When an O atom (bonded to 1 Ga and 3 Zn; 2.90 Å from the defect) at interstitial H (charge +1; as a hydroxyl; nearest metals Zn at 2.5 Å, Zn at 2.5 Å, Zn at 2.5 Å, In at 2.6 Å and Zn at 3.1 Å) in non-crystalline In–Ga–Zn oxide with [In]:[Ga]:[Zn] = 1:3:6 is calculated with r2SCAN (remark: not checked against measurements; a learned potential made the glass; without the cell's charged background, about 0.2 eV higher per unit of positive charge; with the core hole its sign may differ), the initial-state O 1s binding-energy shift (relative to its element's mean in the defect-free film) is 0.43 eV and the initial-state O 1s binding-energy shift (relative to the same atom without the defect) is 0.18 eV.

We ran r2SCAN on interstitial H near the interface of amorphous ZrO2 on amorphous SiO2 (4.6 Å into the amorphous ZrO2 from interface 1, bonded to 1 O at charge +1, bonded to 3 Zr at charge -1) (remark: one site in one model; shallow levels aren't counted; its depth differs with its charge) and found that its stable charge with the Fermi level at the VBM of amorphous ZrO2 is 1 e and its stable charge with the Fermi level at the CBM of amorphous ZrO2 is -1 e.

When Mg_Si-Ti_Si in β-silicon nitride (charge -2, C1 symmetry, local vibrational mode: the 4th highest of 4, mostly of atoms other than the defect's Mg, in a phonon gap) is calculated with r2SCAN (remark: its lab check passed, but had no case like this), the isotope shift of the harmonic wavenumber (²⁶Mg in place of ²⁴Mg at the defect's Mg) is -0.8 cm-1.

When the gas-phase reaction HfI4 + SiH3OSiOSiH3 → Hf(SiI(OSiH3)2)I3 (second reactant: a molecular model of a twofold Si, which is a silylene; surface modeled: silica) is calculated with PBE0-D3(BJ)//ωB97X-D3(BJ) (remark: not checked against measurements; the new group bends back onto the metal, which a surface may not allow; the bond is only partly broken in the product), the reaction enthalpy at 298 K is -83.0 kJ/mol.

When Ga_Co in hcp cobalt (P63/mmc) is calculated with RPBE (remark: this method missed its lab check), the relaxation volume is 2.4 Å³, the slope of the formation energy with tensile biaxial strain in the (001) plane is -38 meV/% and the slope of the formation energy with tensile strain under uniaxial stress along [100] is -11 meV/%.

When the gas-phase reaction B(OtBu)3 + NH3 → B(NH2)(OtBu)2 + tBuOH is calculated with ωB97M-V//PBE0-D3(BJ) (remark: not checked against measurements; the barrier from the reactants' complex may be much higher), the activation enthalpy at 298 K (one step, from separated reactants) is 112.2 kJ/mol, the Gibbs energy of activation at 298 K and 1 bar (one step, from separated reactants) is 159 kJ/mol, the Gibbs energy of activation at 500 K and 1 bar (one step, from separated reactants) is 191 kJ/mol and the Gibbs energy of activation at 700 K and 1 bar (one step, from separated reactants) is 222 kJ/mol.

We ran PBE0-D3(BJ)//ωB97X-D3(BJ) on gaseous SiCl2(NiPr2) (name: dichloro(diisopropylamido)silicon) (remark: not checked against measurements) and found that its vertical ionization energy is 7.51 eV, its adiabatic ionization energy is 6.44 eV, its vertical electron affinity is 1.00 eV, its adiabatic electron affinity is 2.18 eV and its anion vertical detachment energy is 3.02 eV.

When an O atom (bonded to 2 In and 2 Ga; 3.51 Å from the defect) at an O vacancy holding one H (charge +1; as H on metal; the missing O was bonded to 3 Ga; nearest metals Ga at 1.9 Å, Ga at 2.1 Å, Ga at 2.3 Å, In at 3.0 Å and Ga at 3.4 Å) in amorphous In-Ga-O with In:Ga = 1:5 is calculated with HSE06 on r²SCAN geometries (remark: such values missed their lab check; a learned potential made the glass), the quadrupole coupling C_Q of ¹⁷O is 2.06 MHz.

We ran ωB97M-V//ωB97X-D3(BJ) on gaseous Zr(OMe)3(SMe) (name: (methanethiolato)trimethoxozirconium) (remark: the ion is at best metastable) and found that its Zr 4d share of the extra electron's orbital in the relaxed anion is 61 %, its Zr 5s share of the extra electron's orbital in the relaxed anion is 27 % and its root-mean-square radius of the extra electron's orbital in the relaxed anion is 1.9 Å.

We ran optB86b-vdW on a 5-layer stack of WSe2 in AbA BcB CaC AbA BaB stacking (sites lettered from the bottom, anions in capitals) (remark: not checked against measurements) and found that its spacing between the facing atomic planes of layers 1 and 2 (from the bottom) is 3.197 Å, its spacing between the facing atomic planes of layers 2 and 3 (from the bottom) is 3.197 Å, its spacing between the facing atomic planes of layers 3 and 4 (from the bottom) is 3.198 Å and its spacing between the facing atomic planes of layers 4 and 5 (from the bottom) is 3.187 Å.

When an O vacancy holding one H (charge 0; as H on metal; the missing O was bonded to 1 In and 2 Ga; nearest metals Ga at 1.7 Å, In at 2.3 Å, Ga at 2.5 Å, Ga at 3.5 Å and Zn at 3.6 Å) in a-InGaZnO4 at a low density of 5.53 g/cm³ is calculated with HSE06 on r²SCAN geometries (remark: not checked against measurements; a learned potential made the glass; it may ionize in a larger cell; this form is never the stable one in HSE06), the standard deviation of the whole ESR pattern from In, Ga and H hyperfine splittings is 383.9 mT, the standard deviation of the whole ESR pattern from In, Ga and H hyperfine splittings (without the nucleus that adds most) is 14.5 mT and the participation ratio of the spin (as a share of a cell of about 170 atoms) is 0.039.

When the reaction Al(Cp)* → Al* + (Cp)* on Al-terminated θ-CuAl2(001) precovered with 10.9 Al per nm² (1.46 nm² cell) is calculated with harmonic transition-state theory on RPBE//rev-vdW-DF2 (remark: an adsorbed state may be short-lived), the log10 of the backward rate constant in s⁻¹ (300 °C, per site at unit coverages) is 5.6.

We ran PBEsol on aluminum- and silicon-doped Pca2_1 HfO2 with the two dopants on 12.5% and 6.25% of the cation sites respectively and 3.12% of the O sites vacant for charge compensation (stress-free, one quasi-random Hf26Al4Si2O62 cell) (remark: not checked against measurements) and found that its mean optical permittivity is 4.77.

When a single Cu adatom on TiN(111) with 1 ML of O occupying the sites of the next N layer is calculated with transition-state theory on rev-vdW-DF2 with r²SCAN+rVV10's prefactor (remark: the same calculation in r2SCAN+rVV10 missed its lab check on barriers; an idealized termination; only a scale, as the barrier is under 3 kT), the rate per path of hopping in the easiest direction (250 °C) is 2.2e+11 s⁻¹ and the rate per path of hopping in the easiest direction (400 °C) is 3.7e+11 s⁻¹.

We ran r²SCAN-D4//ωB97X-D3(BJ) on the gas-phase dissociative ionization e⁻ + TiCl3(OSiMe3) → TiCl2(OSiMe3)⁺ (rearranged) + Cl + 2 e⁻ (remark: not checked against measurements) and found that its thermochemical threshold energy at 0 K is 11.54 eV.

When Al_Si-Sb_Si in diamond cubic silicon (Fd-3m) (charge 0, atom: Al with 3 Si at 2.40 Å and 1 Sb at 2.61 Å, part of the defect) is calculated with PBEsol ΔSCF on r²SCAN geometries (remark: such values missed their lab check, which had only other elements; one k-point can split like atoms by about 0.3 eV), the core-level Al 2p binding-energy shift (relative to Al on Si's site at charge -1) is 0.60 eV.